Computed values

DFT (r2SCAN) gives Li3Mn2Se6Ti in C2/m, #12 an energy of formation of -1.2 eV/atom.
DFT (r2SCAN) predicts that Cu11Y3 in Immm, #71 has a mean Bader basin volume (Y) of 15.0 Å³ and a mean Bader basin volume (Cu) of 15.6 Å³.
DFT (r2SCAN) predicts that CaGaIn in P63mc, #186 has a reflectance (450 nm) of 64 %, a reflectance (550 nm) of 70 %, a reflectance (633 nm) of 68 % and a reflectance (650 nm) of 66 %.
r2SCAN+U gives BaCoO5Sr2 in I4/mcm, #140 a field gradient Vzz (Ba) of -9.87 ×10²¹ V/m², a field gradient's asymmetry (Ba) of 0.00, a quadrupole coupling size (Ba) of 56.3 MHz, a highest NQR line (Ba) of 28.2 MHz, a field gradient Vzz (Sr) of -7.62 ×10²¹ V/m² and a field gradient's asymmetry (Sr) of 0.27.